ordered MgS0.5Se0.5 in P-4m2, no. 115 by DFT (LDA) -> mean atomic volume 23.5 Å3/atom